Simulation summary

At the DFT (LDA) level, Ge₇Si₅ [Cm] shows a hole effective mass mh* harmonically averaged over directions of 0.125 m_e.
At the DFT (r2SCAN) level, Pb3ZrTi2O9 [Pmm2] (+2% biaxial strain in the (001) plane) (remark: doubtful) shows a hole effective mass mh* harmonically averaged over directions of 0.570 m_e.
According to DFT (r2SCAN), Ga₂AlAs₂P [I-4m2] has a hole effective mass mh* harmonically averaged over directions of 0.193 m_e.
According to r2SCAN+D3(BJ), ordered SnS₁.₇₅Se₀.₂₅ [P3m1] (+4.5% axial strain along [0001] at fixed cross-section) has a hole effective mass mh* harmonically averaged over directions of 0.543 m_e.
According to PBE+D3(BJ), AlBNAs [P-6m2] (+0.5% (0001) biaxial strain) (remark: doubtful) has a hole effective mass mh* harmonically averaged over directions of 1.040 m_e.
At the DFT-PBEsol level, defect chalcopyrite cadmium gallium selenide [I-4] (+1% (110) biaxial strain) shows a hole effective mass mh* harmonically averaged over directions of 0.279 m_e, a strain-induced change in total energy of 0.970 meV atom⁻¹ and a mean biaxial stress (tension positive) of 0.738 GPa.
At the rev-vdW-DF2 level, ordered SnS₀.₅Se₀.₅ [Amm2] (at the lattice parameters of Pb₂SSe) (remark: doubtful) shows a hole effective mass mh* harmonically averaged over directions of 0.134 m_e.
According to DFT-PBEsol, In2GaAlS6 [P-6m2] has a hole effective mass mh* harmonically averaged over directions of 0.795 m_e.